DFT results

Compound, Space group, System, Theory, "Distance between manganese and its closest atom in the bulk, charge -1 [Å]", "Löwdin charge of Mn in the bulk, charge state -1 [e]", "Local magnetic moment of Mn in the bulk host, charge state -1 (Hirshfeld partitioning) [μB]"
BP, No. 216, "Mn_B at the P core of the 30° Shockley partial dislocation, Burgers vector 1/6⟨112⟩, line along ⟨110⟩, glide plane (111), core structure: glide set, with its core atoms paired along the line, one defect per 12.8 Å of line", r²SCAN, 2.21, 0.88, 3.72